DFT (r2SCAN) gives Ca2Mg2ThGe3O12 (space group I41/acd) a formation energy per atom of -2.80 eV atom⁻¹.

DFT (r2SCAN) gives tetragonal Ti2Si2Se (space group P4/nmm) a formation energy per atom of -0.58 eV atom⁻¹.

r2SCAN+U predicts that rhombohedral La4FeAl3O12 (space group R-3c) has a formation energy per atom of -3.48 eV atom⁻¹.

HSEsol gives monoclinic Ca2La2NiO6(O2) (space group P21/c) a formation energy per atom of -2.56 eV atom⁻¹.

DFT (r2SCAN) gives tetragonal ThPd5Cd2 (space group P4/mmm) a formation energy per atom of -0.70 eV atom⁻¹.

HSE06+D3 gives hexagonal InAlSe3 (space group P61) a formation energy per atom of -0.81 eV atom⁻¹.

DFT (r2SCAN) predicts that PdHg3 (space group Cmcm) has a formation energy per atom of -0.03 eV atom⁻¹.

DFT-PBEsol predicts that Tl2SrTi2O6 (space group I4/mmm) has a formation energy per atom of -2.43 eV atom⁻¹.

DFT (r2SCAN) predicts that monoclinic V5S6 (space group C2/m) has a formation energy per atom of -1.29 eV atom⁻¹.

DFT (r2SCAN) gives cubic Os2HfSi (space group Fm-3m) a formation energy per atom of -0.52 eV atom⁻¹.

DFT (r2SCAN) gives monoclinic Hf16Ta2CdGa4C12Bi4 (space group P2/m) a formation energy per atom of -0.81 eV atom⁻¹.

DFT (r2SCAN) predicts that triclinic InSi18As6 (space group P1) has a formation energy per atom of -0.01 eV atom⁻¹.